Computed values

one-shot HSE06 on r²SCAN+rVV10 orbitals and geometries predicts that an unsupported 8-cation-layer (011) slab cleaved from ferroelectric o-ZrO<sub>2</sub> (Pca21) (bulk polarization along c, 1×2 supercell, F⁻ bound to the positive termination and F in place of O on the negative one, 3 of each per 76 Å² cell) (remark: not checked against measurements) has a bulk energy of the parent phase with respect to monoclinic P21/c bulk of 62.4 meV per cation.

PBEsol on r²SCAN geometries gives an extra Mo atom in amorphous SiOCN with 11% H (Fermi level at mid-gap) (remark: not checked against measurements; the glass is a bond-switching model; no lower charge was tried) a ground-state charge state of 0.00 e.

a collision-limit estimate on ωB97M(2)//PBE0-D3(BJ) gives the gas-phase reaction ScMe3 → ScMe2 + Me (remark: not checked against measurements) a log10 of an upper bound on the high-pressure rate constant in s⁻¹ at 200 °C of -14.4, a log10 of an upper bound on the high-pressure rate constant in s⁻¹ at 300 °C of -8.9 and a log10 of an upper bound on the high-pressure rate constant in s⁻¹ at 400 °C of -5.1.

rev-vdW-DF2 predicts that Ta(C<sub>2</sub>H<sub>4</sub>)Cl<sub>4</sub>(ads) → TaCl<sub>4</sub>(ads) + C<sub>2</sub>H<sub>4</sub>(ads) on Al<sub>3</sub>Ta(110) with Al termination (remark: this method puts whole depositions too far uphill; the program warned about an electronic state) has a reaction energy for separately adsorbed reactants and products of -0.39 eV.

PBE0-D3(BJ)//ωB97X-D3(BJ) predicts that the gas-phase dissociation AsH2(OSiMe3) → AsH(OSiMe3) + H (remark: not checked against measurements) has a bond dissociation energy (BDE) at 0 K of 2.82 eV.

HSE06 on r²SCAN geometries predicts that a Zn atom (bonded to 4 O at 1.93 to 2.09 Å) in amorphous In-Ga-Zn oxide (In:Ga:Zn = 5:1:6) (defect-free, quenched sample 1) (remark: such values missed their lab check; a learned potential made the glass) has a ⁶⁷Zn C_Q of 11.0 MHz.

HSE06 on r²SCAN geometries predicts that a Ga atom (bonded to 5 O; 3.09 Å from the defect) at an O vacancy (charge 0; the missing O was bonded to 1 In, 1 Ga and 1 Zn; nearest metals Ga at 1.4 Å, Zn at 1.6 Å, In at 2.4 Å, Ga at 3.1 Å and In at 3.4 Å) in amorphous indium gallium zinc oxide with an atomic ratio of In:Ga:Zn = 1:3:2 (remark: such values missed their lab check; a learned potential made the glass) has a ⁷¹Ga C_Q of -12.8 MHz.

DD-PBE0 + transition-state theory with r²SCAN prefactors gives V_O defect in amorphous In-Ga-Zn oxide, In/Ga/Zn = 3/1/1 (model 4 (168 atoms/cell)) (remark: a learned potential made the glass; not checked against measurements; the highest saddle's energy is only estimated) an activation energy of the defect's diffusivity at charge +2, 100 to 400 °C of 1.20 eV and a log10 D<sub>0</sub> (cm²/s), q = +2, 100–400 °C of -1.7.

r²SCAN-D4//PBE0-D3(BJ) gives the gas-phase reaction SnCl2(NHMe2) → SnCl2 + HNMe2 (remark: not checked against measurements) a reaction enthalpy for bond cleavage at 298 K of 113.7 kJ/mol.

ωB97X-D3(BJ) predicts that gaseous SH(OMe)⁺ (doublet, cation of: hydrido(methoxo)sulfur) has a zero-point vibrational energy (ZPVE) of 1.403 eV, an ω<sub>min</sub> (harmonic) of 61 cm⁻¹ and a highest normal-mode frequency (harmonic) of 3221 cm⁻¹.

HSE06 on r²SCAN geometries gives a Ga atom (bonded to 4 O; 2.51 Å from the defect) at an O vacancy holding two H (charge +2; as one H on metal and a hydroxyl; the missing O was bonded to 1 In and 2 Ga; nearest metals Ga at 1.7 Å, In at 2.2 Å, Ga at 2.5 Å, Zn at 3.0 Å and Ga at 3.5 Å) in reduced-density amorphous InGaZnO<sub>4</sub> (ρ = 5.53 g cm⁻³) (remark: such values missed their lab check; a learned potential made the glass) a ⁷¹Ga C_Q of 18.7 MHz.

rev-vdW-DF2 gives an adlayer of NH on Co(0001) (0.85 nm² cell) a work function at an adsorbate density of 15.3 nm⁻² of 2.17 eV, a Bader net charge per adsorbed species (mean) at 15.3/nm² of -0.60 e, a work function at an adsorbate density of 16.5 nm⁻² of 2.03 eV, a Bader net charge per adsorbed species (mean) at 16.5/nm² of -0.58 e, a work function at an adsorbate density of 18.8 nm⁻² of 1.86 eV and a Bader net charge per adsorbed species (mean) at 18.8/nm² of -0.57 e.

HSE06 on r²SCAN geometries (VASP) gives a substitutional sulfur atom occupying the silicon site at the (0001) stacking fault of type I3 (T2) in Si (silicon) (space group P6<sub>3</sub>/mmc) (in the q = 0 charge state) (remark: not checked against measurements) an E<sub>seg</sub> at the site nearest the fault plane, negative for binding of 0.118 eV and a ΔE<sub>seg</sub> (most favorable site near the fault, negative = segregation favored) of -0.008 eV.

r²SCAN + T-matrix and Boltzmann transport gives C on Ga's site in zinc-blende GaP (space group F-43m) (charge -1, C relaxed off the site, no free-carrier scattering, 1e20 defects/cm³) (remark: this method missed its lab check on dopants that give free carriers) a mode-averaged phonon scattering rate at 0.5 THz due solely to defect-induced mass disorder of 0.0061 ns⁻¹, a mode-averaged phonon scattering rate at 1 THz due solely to defect-induced mass disorder of 0.10 ns⁻¹, a mode-averaged phonon scattering rate at 1.5 THz due solely to defect-induced mass disorder of 0.54 ns⁻¹, a mode-averaged phonon scattering rate at 2 THz due solely to defect-induced mass disorder of 1.9 ns⁻¹ and a mode-averaged phonon scattering rate at 3 THz due solely to defect-induced mass disorder of 15 ns⁻¹.

ωB97X-D3(BJ) gives gaseous SiBr(NMe2)⁻ (doublet, anion of: bromo(dimethylamido)silicon) a Si partial atomic charge (Hirshfeld) of -0.21 e, a Br partial atomic charge (Hirshfeld) of -0.43 e, a Hirshfeld partial charge of the N(CH3)2 ligand of -0.36 e, a Hirshfeld spin population on the Si atom of 0.79, a Hirshfeld spin population on the Br atom of 0.07 and a NMe2 Hirshfeld spin population of 0.14.

r²SCAN (VASP) gives Ga substituting for Ge at an intrinsic stacking fault (ISF) on (111) in Ge (germanium) (space group Fd-3m) (in the q = -1 charge state) (remark: not checked against measurements) an E<sub>seg</sub> at the site nearest the fault plane, negative for binding of 0.022 eV and a ΔE<sub>seg</sub> (most favorable site near the fault, negative = segregation favored) of 0.007 eV.

r²SCAN predicts that the Ge<sub>Ga</sub>-Li<sub>Ga</sub> associate in wurtzite gallium nitride (charge -1, Cs symmetry, local vibrational mode: the 7th highest of 8, in a phonon gap) (remark: its lab check passed, but had no case like this) has a harmonic isotope shift for ⁷Li → ⁶Li substitution at the defect Li site of 10.1 cm⁻¹ and a harmonic ¹⁴N → ¹⁵N isotope shift for an N atom 2.08 Å from the defect Li atom of -3.9 cm⁻¹.

PBE0-D3(BJ)//ωB97X-D3(BJ) gives gaseous Fe(dmbd)(CO)2 (name: dicarbonyl(2,3-dimethylbutadiene)iron) (remark: a ground state's spin is unsure) a singlet–triplet splitting ΔE<sub>ST</sub> (singlet minus triplet, no ZPE) of 0.14 eV.

rev-vdW-DF2 predicts that ring-opening reaction of cyclo[C(CH<sub>3</sub>)(NCH<sub>3</sub>)N(CH<sub>3</sub>)Si]* to adsorbed SiC(CH<sub>3</sub>)(NCH<sub>3</sub>)<sub>2</sub> over Ir(111) (remark: this method missed its lab check; only an estimate, as no saddle converged; further bonds break past the saddle; the top lies below the separated reactants or products) has a transition-state energy relative to the adsorbed reactant of 1.26 eV.

HISS predicts that hydrogen interstitial in a-In<sub>2</sub>O<sub>3</sub> (model 2 (180 atoms/cell)) (remark: a learned potential made the glass; not checked against measurements) has a (+1/-1) transition level below the conduction band minimum (most stable site for each charge state, hydride only for charge -1) of -1.09 eV and an E<sub>c</sub> − E(+1/-1), lowest-energy site for each charge state of -1.04 eV.

transition-state theory on HSE06-D3(BJ)//r²SCAN+rVV10 predicts that the reaction [C4H10O2Si]H* + MoO2Cl2 → [C4H10O2Si]MoO2Cl* + HCl at a full inhibitor layer of butyltrihydroxysilane (bound by Si(nBu)(OH)3 + H* → SiC4H11O2* + H2O; 2.8 per nm²), less one molecule per cell, on amorphous SiO2 with 4.1 OH per nm² (1.45 nm² cell, gas at 10 Pa) (remark: not checked against measurements; an unconfirmed saddle; one patch of a glass that a learned potential made; the separated products may be too high; the slab has a lower form; with estimated vibrations) has a log10 of the net turnover frequency in s⁻¹ at 250 °C, neglecting competing reactions of 2.2, a log10 of the net turnover frequency in s⁻¹ at 400 °C, neglecting competing reactions of 1.4 and a log10 of the net turnover frequency in s⁻¹ at 550 °C, neglecting competing reactions of 0.9.

r²SCAN+rVV10 gives initially bare amorphous Al2O3, after adsorbing 7.2 HCl per nm² (1.11 nm² cell) (remark: a rebuilt layer, which a real surface needn't reach; one patch of a glass that a learned potential made) a VBM of the upper half of the slab vs. vacuum of -8.56 eV and an E<sub>LUMO</sub> − E<sub>vac</sub> for the upper half of the slab of -3.78 eV.

BEEF-vdW on rev-vdW-DF2 geometries gives an ordered monolayer of the phosphonic acid C4H11O3P (R-PO(OH)2 → RPO3* + H2, R = butyl) on clean copper (100) surface (areal density 4.51 nm⁻², 2-molecule supercell) (remark: not checked against measurements) an average reaction energy per adsorbate (uncoated surface and gas as reference, negative = favourable) of -0.71 eV and a work function of the bare surface of 4.73 eV.

r²SCAN+rVV10 gives CH<sub>2</sub>F<sub>2</sub> adsorbed on a bare TiN(100) slab (associative (non-dissociative) adsorption at 0.86 nm⁻²) (remark: the program warned about an electronic state) a d<sub>min</sub>(F_ads-Ti_surf) of 2.54 angstrom, a largest change in C–F bond distance upon adsorption of 0.013 angstrom and a largest change in C–H bond distance upon adsorption of -0.003 angstrom.

PBEsol on HSE06 geometries gives the model's 59 O atoms bonded to two Si in the amorphous SiO2 in a stack of model 2 of SiO<sub>2</sub> on polar 4H-SiC surfaces (remark: atoms' shifts narrowly missed their lab check; one small model of the interface) an average initial-state O 1s core-level shift relative to the mean binding energy inside the amorphous SiO<sub>2</sub> of -0.01 eV, an initial-state O 1s XPS shift (minimum, referenced to the average peak position inside the amorphous SiO<sub>2</sub> film) of -0.48 eV and a highest initial-state O 1s CLS from the average line in the interior of the amorphous SiO<sub>2</sub> of 0.29 eV.

HSE06 (partly with r²SCAN force constants) + T-matrix and Boltzmann transport predicts that the point defect B<sub>i</sub> in diamond (carbon) (1 × 10²⁰ cm⁻³ neutral defects, each with 1 unpaired spin) (remark: the same calculation in r2SCAN missed its lab check; leaves out scattering by the defect's spin or reorientation; from a small supercell, whose images affect the defect strongly) has a k<sub>L</sub> (T = 200 K) of 1400 W/mK, a k<sub>L</sub> (T = 400 K) of 560 W/mK and a k<sub>L</sub> (T = 600 K) of 459 W/mK.

optB88-vdW//rev-vdW-DF2 predicts that Ru(PF3)4 adsorbed on Al-terminated RuAl(100) (remark: the same calculation in rev-vdW-DF2 missed its lab check; some starts fell apart, so it may be short-lived) has an energy of formation from Ru(s), HF(g), PH<sub>3</sub>(g) and H<sub>2</sub>(g) of -10.43 eV.

r²SCAN-D4/SMD//B3LYP-D4 predicts that the aqueous cleavage of the Ge-H bond of GeH2(GeH3)-H (a cluster model of germanium) by water (3 further explicit waters, in pure water, direct path with no adduct) (remark: this method missed its lab check; the change with temperature is unreliable; ωB97M-V's barriers for Ge and SiGe are far above those from measured etch rates) has a log10 of the per-bond transition state theory rate in s⁻¹ at 80 °C in pure H2O of -13.3 and a log10 of the per-bond transition state theory rate in s⁻¹ at 160 °C in pure H2O of -10.0.

r²SCAN predicts that an O atom (bonded to 2 In, 1 Ga and 1 Zn; 2.80 Å from the defect) at an O vacancy (charge 0; the missing O was bonded to 2 In and 1 Zn; nearest metals In at 1.4 Å, In at 2.1 Å, Zn at 2.2 Å, In at 3.2 Å and Zn at 3.3 Å) in amorphous indium gallium zinc oxide with an atomic ratio of In:Ga:Zn = 5:1:3 (remark: not checked against measurements; a learned potential made the glass; with the core hole its sign may differ) has an initial-state O 1s core-level shift (CLS) from the mean O binding energy in the defect-free film of 0.07 eV and an O 1s binding energy shift without final-state effects, relative to the same atom in the absence of the defect of 0.05 eV.

detailed balance with unit sticking on r²SCAN+rVV10//rev-vdW-DF2 predicts that SiF<sub>3</sub>N(CH<sub>3</sub>)<sub>2</sub>(ads) on NbSi<sub>2</sub>(10-12) with Si termination (remark: the same calculation in rev-vdW-DF2 missed its lab check on binding energies) has a desorption rate constant at 200 °C, log10(k/s⁻¹) of 11.4, a desorption rate constant at 300 °C, log10(k/s⁻¹) of 12.4 and a desorption rate constant at 400 °C, log10(k/s⁻¹) of 13.0.

ωB97M-V//ωB97X-D3(BJ) predicts that the gas-phase dissociative ionization e⁻ + Te(SiMe3)F → Te(SiMe3)⁺ + F + 2 e⁻ (remark: not checked against measurements) has a thermodynamic threshold energy at 0 K of 11.33 eV.

harmonic transition-state theory on r²SCAN+rVV10//rev-vdW-DF2 gives the reaction cymene* → cyclo[C(C(CH3)2)CHCHC(CH3)CHCH]* + H* on Ru(10-11) (cymene: p-cymene) (remark: the same calculation in rev-vdW-DF2 missed its lab check on barriers) a log10 of the forward rate constant in s⁻¹ at 200 °C of 13.0, a log10 of the forward rate constant in s⁻¹ at 300 °C of 12.9, a log10 of the forward rate constant in s⁻¹ at 400 °C of 12.9, a log10(k<sub>rev</sub>/s⁻¹) at 300 °C, per site at unit coverages of 6.7 and a log10 of the probability of reaction per surface impingement from the gas at 300 °C of 0.0.